vdW-DF3-opt2 run on trigonal Al₂As₂InN in No. 156 finished: energy of formation = -0.36 eV per atom
MS2 run on monoclinic As₃Ge₂Mg₂P in No. 5 (remark: doubtful: it includes the strain energy of another functional's geometry) finished: energy of formation = -0.34 eV per atom
PET-MAD-S 1.6 (machine-learned potential) run on KTlI2 in R3m finished: energy of formation = -1.34 eV per atom
SCAN+rVV10 run on tetragonal AgCuLaY in No. 99 finished: energy of formation = -0.29 eV per atom
HSE06 run on monoclinic Au₂Bi₂Sn in No. 11 finished: energy of formation = 0.02 eV per atom
PET-OMat-S (machine-learned potential) run on orthorhombic Au₂Mo₃Ta in No. 38 finished: energy of formation = 0.07 eV per atom
OFR2 run on orthorhombic IrMo₄Pt₃ in No. 35 (remark: doubtful: it includes the strain energy of another functional's geometry) finished: energy of formation = -0.36 eV per atom
r²SCAN run on tetragonal As₄Cd₂GeSn in No. 121 finished: energy of formation = -0.14 eV per atom
WC run on orthorhombic BiK₂Li in No. 63 finished: energy of formation = -0.44 eV per atom
r²SCAN run on hexagonal BaSiZn in No. 187 finished: energy of formation = -0.46 eV per atom
MS-B86bl run on monoclinic Hf₃S₈Sn in No. 3 finished: energy of formation = -1.08 eV per atom
PET-OMAD-S (machine-learned potential) run on monoclinic Br₂K in No. 12 finished: energy of formation = -1.28 eV per atom